Simulation summary

With rev-vdW-DF2//r2SCAN+rVV10, we obtain for SiH3(NiPr2) adsorbed on hydroxylated β-Ga2O3(010) with 5.8 terminal OH and 5.8 bridging OH per nm² (coverage 0.73 per nm², intact) (remark: not checked against measurements) a ΔE_ads (negative means binding) of -0.76 eV.
Calculations on substitutional lead on the zinc site in zinc-blende ZnS with DD-RSH-CAM (remark: a further charge may be stable) yield a maximum stable charge state of 2 e and a lowest stable charge state of 0.00 e.